Calculated properties

r2SCAN gives Hf4ZrGa (C2/m) a CIELAB lightness L* of 80, an a* of 1, a b* coordinate in CIELAB colour space of 5 and a C* of 5.

r2SCAN predicts that AuBi (Cmcm) has a CIELAB lightness L* of 85, an a* of 1, a b* coordinate in CIELAB colour space of 3 and a C* of 3.

r2SCAN predicts that Ti3GaC (C2/m) has a CIELAB lightness L* of 74, an a* of 0.00, a b* coordinate in CIELAB colour space of 3 and a C* of 3.

r2SCAN gives TaCu4Zn5 (P4/mmm) a CIELAB lightness L* of 78, an a* of 7, a b* coordinate in CIELAB colour space of 7 and a C* of 10.

r2SCAN predicts that BaAg3As2 (C2/m) has a CIELAB lightness L* of 71, an a* of -1, a b* coordinate in CIELAB colour space of -2 and a C* of 3.

r2SCAN gives SrMgRhZn2 (P4/mmm) a CIELAB lightness L* of 69, an a* of -6, a b* coordinate in CIELAB colour space of 4 and a C* of 7.

r2SCAN gives Y2Ag7 (Cmcm) a CIELAB lightness L* of 82, an a* of 0.00, a b* coordinate in CIELAB colour space of 7 and a C* of 7.

r2SCAN gives CaAg6O8 (Fm-3m) a CIELAB lightness L* of 54, an a* of 7, a b* coordinate in CIELAB colour space of -14 and a C* of 16.

r2SCAN predicts that ZrRuGa2 (P21/m) has a CIELAB lightness L* of 76, an a* of 1, a b* coordinate in CIELAB colour space of 1 and a C* of 2.

r2SCAN gives Hf2Ni3CuIn2 (P3m1) a CIELAB lightness L* of 73, an a* of -5, a b* coordinate in CIELAB colour space of -2 and a C* of 5.

r2SCAN predicts that MgPdAl (Pbcm) has a CIELAB lightness L* of 83, an a* of 2, a b* coordinate in CIELAB colour space of 3 and a C* of 3.

r2SCAN gives ZrRuIn5 (P4/mmm) a CIELAB lightness L* of 75, an a* of 0.00, a b* coordinate in CIELAB colour space of -2 and a C* of 2.

r2SCAN gives SrMg3In2 (C2/m) a CIELAB lightness L* of 83, an a* of 1, a b* coordinate in CIELAB colour space of -3 and a C* of 4.

r2SCAN predicts that SrIrIn3 (P21/m) has a CIELAB lightness L* of 79, an a* of -1, a b* coordinate in CIELAB colour space of 6 and a C* of 6.

r2SCAN gives Y2Cu2Al (Immm) a CIELAB lightness L* of 84, an a* of -2, a b* coordinate in CIELAB colour space of 16 and a C* of 16.

r2SCAN gives Ni2IrZn6 (P-3m1) a CIELAB lightness L* of 81, an a* of -1, a b* coordinate in CIELAB colour space of 8 and a C* of 8.